* In5N4P in R3m, -2.25% strain along the [0001] axis, no transverse cell relaxation: r2SCAN meta-GGA mean distance to the nearest neighbour 2.177 Å, shortest distance from N to its first shell of neighbours 2.127 Å, longest distance from N to its first shell of neighbours 2.195 Å
* CaRhO6Br in P312, lattice fixed to that of CaRhO6I: r2SCAN meta-GGA mean distance to the nearest neighbour 1.968 Å, mean distance from the Br site to its 6 nearest neighbours 1.903 Å
* K4TlF5 in I4, lattice fixed to that of Rb4TlF5: r2SCAN meta-GGA mean distance to the nearest neighbour 2.686 Å, mean distance from the K site to its 6 nearest neighbours 2.804 Å
* ordered In0.5Al0.5P in I-42d, under biaxial strain of +3% in the (001) plane, other dimensions fixed: HSE06 hybrid DFT mean distance to the nearest neighbour 2.466 Å, shortest distance from In to its first shell of neighbours 2.601 Å, longest distance from In to its first shell of neighbours 2.601 Å
* Cd3Zn3Se2Te4 in Cm, lattice fixed to that of Cd3Zn3S2Te4: r2SCAN meta-GGA mean distance to the nearest neighbour 2.566 Å, mean distance from the Se site to its 4 nearest neighbours 2.573 Å
* MgPd3Au2 in P-3m1, lattice fixed to that of MgPd3Cu2: r2SCAN meta-GGA mean distance to the nearest neighbour 2.595 Å, mean distance from the Au site to its 8 nearest neighbours 2.627 Å
* ZrSn2Se4Te2 in P3m1, under biaxial strain of +1.5% in the (0001) plane, other dimensions fixed: r²SCAN+D3(BJ) mean distance to the nearest neighbour 2.775 Å, shortest distance from Se to its first shell of neighbours 2.697 Å, longest distance from Se to its first shell of neighbours 2.754 Å
* Sr2MnO2Cl2 in I4/mmm, +1.6% strain along the [001] axis, no transverse cell relaxation: r2SCAN meta-GGA mean distance to the nearest neighbour 2.442 Å, shortest distance from Mn to its first shell of neighbours 2.076 Å, longest distance from Mn to its first shell of neighbours 2.076 Å
* Y2Se3 in Fddd, lattice fixed to that of Y2S3: HSE06 hybrid DFT mean distance to the nearest neighbour 2.777 Å, mean distance from the Se site to its 4 nearest neighbours 2.795 Å
* Hf3NbCN3 in Immm, on the lattice of Hf3ZrCN3: r2SCAN meta-GGA mean distance to the nearest neighbour 2.256 Å, mean distance from the Nb site to its 6 nearest neighbours 2.304 Å
* ordered Hf0.2Zr0.8 in Immm, under biaxial strain of +2% in the (010) plane, other dimensions fixed: r2SCAN meta-GGA mean distance to the nearest neighbour 2.997 Å, shortest distance from Zr to its first shell of neighbours 2.928 Å, longest distance from Zr to its first shell of neighbours 3.398 Å
* Sc2HfVO in P4/mmm, lattice fixed to that of Sc2HfNbO: r2SCAN meta-GGA mean distance to the nearest neighbour 2.379 Å, mean distance from the V site to its 12 nearest neighbours 3.127 Å
* RbCd4P2As in R-3m, under biaxial strain of +1.5% in the (0001) plane, other dimensions fixed: r2SCAN meta-GGA mean distance to the nearest neighbour 2.743 Å, shortest distance from P to its first shell of neighbours 2.579 Å, longest distance from P to its first shell of neighbours 2.619 Å
* SnGeSi6 in Pmm2, +1.5% shear strain between [010] and [001]: HSE06 hybrid DFT mean distance to the nearest neighbour 2.396 Å, shortest distance from Ge to its first shell of neighbours 2.407 Å, longest distance from Ge to its first shell of neighbours 2.424 Å
* AgTi4 in I4/mmm, +3% shear strain between [100] and [001]: r2SCAN meta-GGA mean distance to the nearest neighbour 2.826 Å, shortest distance from Ti to its first shell of neighbours 2.812 Å, longest distance from Ti to its first shell of neighbours 2.982 Å
* Pb2BiNbO6 in R3, lattice fixed to that of Sn2BiNbO6: r²SCAN+rVV10 mean distance to the nearest neighbour 2.075 Å, mean distance from the Pb site to its 3 nearest neighbours 2.246 Å
* lime (CaO), +1.6% strain along the [110] axis, no transverse cell relaxation: r2SCAN meta-GGA mean distance to the nearest neighbour 2.397 Å, shortest distance from Ca to its first shell of neighbours 2.397 Å, longest distance from Ca to its first shell of neighbours 2.417 Å
* Au3InSb2 in I4/mmm, +3.6% shear strain between [100] and [001]: r2SCAN meta-GGA mean distance to the nearest neighbour 2.782 Å, shortest distance from Au to its first shell of neighbours 2.742 Å, longest distance from Au to its first shell of neighbours 3.016 Å
* Sc2YAl2N5 in R3m, +3% biaxial strain in the (0001) plane, other dimensions held: HSE06 hybrid DFT mean distance to the nearest neighbour 2.227 Å, shortest distance from Al to its first shell of neighbours 2.163 Å, longest distance from Al to its first shell of neighbours 2.189 Å
* LiNbO3-type ZnGeO3 in R3c, +2% strain along the [11-20] axis, no transverse cell relaxation: r2SCAN meta-GGA mean distance to the nearest neighbour 1.901 Å, shortest distance from Ge to its first shell of neighbours 1.876 Å, longest distance from Ge to its first shell of neighbours 1.982 Å
* Lu2OSeF2 in R-3m, under biaxial strain of +2% in the (11-20) plane, other dimensions fixed: r2SCAN meta-GGA mean distance to the nearest neighbour 2.357 Å, shortest distance from F to its first shell of neighbours 2.237 Å, longest distance from F to its first shell of neighbours 2.551 Å
* AgCu3Ga2 in P3m1, lattice fixed to that of AgCu3Al2: r2SCAN meta-GGA mean distance to the nearest neighbour 2.577 Å, mean distance from the Ga site to its 12 nearest neighbours 2.696 Å
* GeSi4C5 in Imm2, on the lattice of SnSi4C5: r2SCAN meta-GGA mean distance to the nearest neighbour 1.930 Å, mean distance from the Ge site to its 4 nearest neighbours 2.005 Å
* MgPb2Sn2S5 in Imm2, lattice fixed to that of MgPb2Sn2Se5: r2SCAN meta-GGA mean distance to the nearest neighbour 2.821 Å, mean distance from the S site to its 6 nearest neighbours 3.012 Å
* TiReSn2S8 in C2/m, lattice fixed to that of ZrReSn2S8: r2SCAN meta-GGA mean distance to the nearest neighbour 2.432 Å, mean distance from the Ti site to its 6 nearest neighbours 2.475 Å
* Li4RaSb2 in R-3m, under biaxial strain of +1% in the (0001) plane, other dimensions fixed: HSE06 hybrid DFT mean distance to the nearest neighbour 2.940 Å, shortest distance from Sb to its first shell of neighbours 2.810 Å, longest distance from Sb to its first shell of neighbours 3.060 Å
* ordered CdS0.6Te0.4 in I-4m2, -2.25% strain along the [001] axis, no transverse cell relaxation: HSE06 hybrid DFT mean distance to the nearest neighbour 2.626 Å, shortest distance from S to its first shell of neighbours 2.554 Å, longest distance from S to its first shell of neighbours 2.567 Å
* BeHgZnS3 in Imm2, under biaxial strain of +1.5% in the (100) plane, other dimensions fixed: r2SCAN meta-GGA mean distance to the nearest neighbour 2.302 Å, shortest distance from Hg to its first shell of neighbours 2.564 Å, longest distance from Hg to its first shell of neighbours 2.565 Å
* PbZnTe2 in P-4m2, on the lattice of HgZnTe2: HSE06 hybrid DFT mean distance to the nearest neighbour 2.713 Å, mean distance from the Pb site to its 4 nearest neighbours 2.962 Å
* ordered Hf0.25Ti0.5Zr0.25N in P3m1, lattice fixed to that of HfTi2MoN4: r2SCAN meta-GGA mean distance to the nearest neighbour 2.154 Å, mean distance from the Zr site to its 6 nearest neighbours 2.231 Å
* CdAl2S4 in R-3m, on the lattice of MgAl2S4: r²SCAN+D3(BJ) mean distance to the nearest neighbour 2.260 Å, mean distance from the Cd site to its 6 nearest neighbours 2.603 Å
* CuCd in Pnma, lattice fixed to that of PdCd: r2SCAN meta-GGA mean distance to the nearest neighbour 2.729 Å, mean distance from the Cu site to its 12 nearest neighbours 2.880 Å